{"formula": "CaTlO6Br", "sg": "P312", "xc": "r2SCAN meta-GGA", "lowest optical phonon frequency at Γ (imaginary shown as negative) [1/cm]": 18.45, "⟨ε∞⟩": 4.010, "mean long-wavelength refractive index": 2.002}
{"formula": "CsRb2I3", "sg": "P-3m1", "xc": "HSE06 hybrid DFT", "average volume per atom [Å³/atom]": 54}
{"formula": "Sc3Zn2Ga", "sg": "P-3m1", "xc": "v2-sregTM", "calculated bandgap energy [eV]": 0.0}
{"formula": "LaLuTa2O8", "sg": "C2", "xc": "SevenNet-l3i5 (machine-learned potential)", "bulk modulus [GPa]": 141}
{"formula": "Sr2PtH4", "sg": "I4/mmm", "case": "biaxially strained by +1% in the (001) plane", "xc": "r²SCAN+D3(BJ)", "calculated bandgap energy [eV]": 1.4}
{"formula": "BaSb2B2O7", "sg": "R32", "xc": "r2SCAN meta-GGA", "elastic constant C13 [GPa]": 47.60, "elastic constant C33 [GPa]": 94.42, "elastic constant C44 [GPa]": 22.43, "Poisson's ratio (Hill)": 0.309, "longitudinal wave velocity of the polycrystalline aggregate [km/s]": 5.035, "aggregate shear-wave velocity VS [km/s]": 2.647}
{"formula": "ordered TiS0.5Se1.25Te0.25", "sg": "P3m1", "xc": "rVV10", "average volume per atom [Å³/atom]": 22}
{"formula": "Ti6TaMoGe4", "sg": "C2/m", "xc": "DFT-LDA", "remark": "doubtful: it includes the strain energy of another functional's geometry", "mixing energy relative to Ti3MoGe2 and Ti3TaGe2 in the Cmmm structure [meV per atom]": 2.056}
{"formula": "B3PAsSb", "sg": "P3m1", "case": "P = 4 GPa", "xc": "GW (G₀W₀@PBEsol)", "calculated direct band gap [eV]": 2.260}
{"formula": "Al5NAs4", "sg": "Imm2", "xc": "r2SCAN meta-GGA", "remark": "without LO-TO splitting", "highest phonon wavenumber at q = 0 (without LO–TO splitting) [1/cm]": 658}
{"formula": "Sc3Sb2Se", "sg": "Immm", "case": "-1.2% uniaxial strain along [100]", "xc": "HSE06 hybrid DFT", "remark": "without LO-TO splitting", "highest phonon wavenumber at q = 0 (without LO–TO splitting) [1/cm]": 246}
{"formula": "Mo3N", "sg": "P-6m2", "xc": "DFT (PBEsol)", "E_f [eV atom⁻¹]": -0.2}